## CoAl, (100) film, about 8 Å thick (on the ordered crystal's own axes), with Si for the outermost Al
WC results
density of electronic states g(E) within roughly 0.2 eV on either side of the Fermi level: 0.931 states/eV per atom
spin polarization near E_F: -26.76 %
maximum site-projected spin moment: 1.159 Bohr magnetons

## ZrNiGe2 (space group Pmn2_1, #31)
vdW-DF-cx results
density of electronic states g(E) within roughly 0.2 eV on either side of the Fermi level: 0.389 states/eV per atom

## Ta2NbC3 (space group Immm), (010) surface, 6.7 Å film
DFT (PBE) results
density of electronic states g(E) within roughly 0.2 eV on either side of the Fermi level: 0.385 states/eV per atom

## Ba2N (space group R-3m, #166)
DFT (PBEsol) results
density of electronic states g(E) within roughly 0.2 eV on either side of the Fermi level: 0.665 states/eV per atom
average Fermi velocity: 2.784 10⁵ m/s

## TiWSi4(110) slab (space group F222, #22), 8.0 Å film
optB86b-vdW results
density of electronic states g(E) within roughly 0.2 eV on either side of the Fermi level: 0.505 states/eV per atom

## Ni(111) slab (space group Fm-3m, #225), 5.9 Å film
DFT (LDA) results
density of electronic states g(E) within roughly 0.2 eV on either side of the Fermi level: 1.834 states/eV per atom
spin polarization near E_F: -83.08 %
maximum site-projected spin moment: 0.772 Bohr magnetons

## Fe2Ni(10-11) slab (space group P-3m1, #164), 5.9 Å film
DFT (PBE) results
density of electronic states g(E) within roughly 0.2 eV on either side of the Fermi level: 1.073 states/eV per atom
spin polarization near E_F: -70.04 %
maximum site-projected spin moment: 2.841 Bohr magnetons

## La, (10-10) film, about 10 Å thick, with Sc for the outermost La
DFT (PBEsol) results
density of electronic states g(E) within roughly 0.2 eV on either side of the Fermi level: 2.183 states/eV per atom

## PtNiAl2 (space group Pmn21), (100) surface, 4.1 Å film
DFT (r2SCAN) results
remark: doubtful
density of electronic states g(E) within roughly 0.2 eV on either side of the Fermi level: 0.341 states/eV per atom

## VSe2 (space group P-3m1, #164), sheet, 1 layer
vdW-DF-cx results
remark: not the ground state
density of electronic states g(E) within roughly 0.2 eV on either side of the Fermi level: 0.522 states/eV per atom
spin polarization near E_F: -13.40 %
maximum site-projected spin moment: 0.664 Bohr magnetons

## BaHg(110) slab (space group Pm-3m, #221), 17.3 Å film
DFT (r2SCAN) results
density of electronic states g(E) within roughly 0.2 eV on either side of the Fermi level: 0.815 states/eV per atom

## GdYN2 (space group P4/mmm, #123)
DFT (PBEsol) results
density of electronic states g(E) within roughly 0.2 eV on either side of the Fermi level: 0.039 states/eV per atom
spin polarization near E_F: 62.19 %
maximum site-projected spin moment: 6.786 Bohr magnetons

## B2 CoFe(110) slab, 11.9 Å film
DFT (PBEsol) results
density of electronic states g(E) within roughly 0.2 eV on either side of the Fermi level: 0.654 states/eV per atom
spin polarization near E_F: -49.97 %
maximum site-projected spin moment: 2.840 Bohr magnetons

## NiAl5 (space group C2/m), (100) surface, 6.7 Å film
DFT (PBE) results
density of electronic states g(E) within roughly 0.2 eV on either side of the Fermi level: 0.495 states/eV per atom

## L12 Pt3Zn (space group Pm-3m)
optB88-vdW results
density of electronic states g(E) within roughly 0.2 eV on either side of the Fermi level: 0.901 states/eV per atom

## Mn2GaB (space group Pmn21), (010) surface, 6.5 Å film
DFT (PBEsol) results
density of electronic states g(E) within roughly 0.2 eV on either side of the Fermi level: 0.552 states/eV per atom
spin polarization near E_F: 8.96 %
maximum site-projected spin moment: 2.696 Bohr magnetons

## L10 MnGa (space group P4/mmm)
DFT (PBE) results
density of electronic states g(E) within roughly 0.2 eV on either side of the Fermi level: 0.470 states/eV per atom
average Fermi velocity: 5.244 10⁵ m/s
spin polarization near E_F: -27.77 %
maximum site-projected spin moment: 2.464 Bohr magnetons

## Th3Si2(101) slab (space group P4/mbm, #127), 7.3 Å film
r2SCAN+SOC results
density of electronic states g(E) within roughly 0.2 eV on either side of the Fermi level: 0.851 states/eV per atom

## L10 PdAu (space group P4/mmm, #123)
DFT (PBEsol) results
remark: doubtful
density of electronic states g(E) within roughly 0.2 eV on either side of the Fermi level: 0.664 states/eV per atom

## Ta2NbN3 (space group Ima2), (010) surface, 8.9 Å film
DFT (LDA) results
density of electronic states g(E) within roughly 0.2 eV on either side of the Fermi level: 0.539 states/eV per atom

## Mo, (001) film, about 11 Å thick, with W for the outermost Mo
DFT (PBEsol) results
density of electronic states g(E) within roughly 0.2 eV on either side of the Fermi level: 0.938 states/eV per atom

## ZrN(10-10) slab (space group P6_3/mmc, #194), 8.2 Å film
WC results
density of electronic states g(E) within roughly 0.2 eV on either side of the Fermi level: 0.380 states/eV per atom

## BaSi (space group Cmcm), (100) surface, 9.9 Å film
r2SCAN+D3(BJ) results
density of electronic states g(E) within roughly 0.2 eV on either side of the Fermi level: 0.691 states/eV per atom

## 2H-LaBr2
PBE+D3(BJ) results
density of electronic states g(E) within roughly 0.2 eV on either side of the Fermi level: 1.463 states/eV per atom